COOH(ads) on CO-precovered Rh(111) with a CO areal density of 9.9 × 10^14 cm⁻², surface cell area 1.01 nm² by rev-vdW-DF2 => shortest O–Rh bond length between adsorbate and surface 2.08 Å, shortest C–Rh bond length between adsorbate and surface 2.17 Å, max. O-C bond length (adsorbate) 1.33 Å, oxygen–hydrogen bond length in the adsorbate 0.98 Å